a-InGaZnO4, O atom (neighbours In at 2.07 Å (which has 5 O), In at 2.11 Å (5 O), In at 2.18 Å (6 O)), undefected host, quenched structure no. 2, broadening width 1 eV, energies corrected to reproduce the experimental peak in ZnO
functional: r2SCAN with half a core hole
remark: not checked against measurements; a learned potential made the glass
O K-edge absorption cross section at the 1st of 4 peaks: 1.21 Mb
O K-edge absorption cross section at the 2nd of 4 peaks: 0.72 Mb
σ_abs at the 3rd of 4 O K-edge peaks: 0.78 Mb
σ_abs at the 4th of 4 O K-edge maxima: 0.61 Mb

amorphous indium gallium zinc oxide with an atomic ratio of In:Ga:Zn = 3:1:2, O atom (neighbours Ga at 1.85 Å (which has 4 O), Zn at 2.04 Å (4 O), In at 2.19 Å (6 O)), undefected host, quenched structure no. 1, broadening width 1 eV, energies corrected to reproduce the experimental peak in ZnO
functional: r2SCAN with half a core hole
remark: not checked against measurements; a learned potential made the glass
O K-edge absorption cross section at the 1st of 2 peaks: 0.98 Mb
O K-edge absorption cross section at the 2nd of 2 peaks: 1.06 Mb

amorphous indium gallium zinc oxide with an atomic ratio of In:Ga:Zn = 1:3:6, O atom (neighbours Ga at 1.82 Å (which has 4 O), Ga at 1.84 Å (4 O), Zn at 2.12 Å (4 O); 2.24 Å from the defect) at an O vacancy (charge +2; the missing O was bonded to 1 Ga and 3 Zn; nearest metals Zn at 1.9 Å, Zn at 2.4 Å, Ga at 2.8 Å, Zn at 3.0 Å and Zn at 3.1 Å), broadened by 1 eV, energy scale aligned to the experimental peak of ZnO
functional: r2SCAN with half a core hole
remark: not checked against measurements; a learned potential made the glass
O K-edge absorption cross section at the 1st of 2 peaks: 0.97 Mb
O K-edge absorption cross section at the 2nd of 2 peaks: 1.17 Mb

amorphous indium gallium zinc oxide with an atomic ratio of In:Ga:Zn = 5:1:6, O atom (neighbours Zn at 1.98 Å (which has 4 O), In at 2.03 Å (4 O), In at 2.31 Å (7 O), In at 2.35 Å (6 O)), undefected host, quenched structure no. 2, broadening width 1 eV, energies corrected to reproduce the experimental peak in ZnO
functional: r2SCAN with half a core hole
remark: not checked against measurements; a learned potential made the glass
O K-edge absorption cross section at the 1st of 4 peaks: 0.99 Mb
O K-edge absorption cross section at the 2nd of 4 peaks: 0.84 Mb
σ_abs at the 3rd of 4 O K-edge peaks: 0.62 Mb
σ_abs at the 4th of 4 O K-edge maxima: 0.47 Mb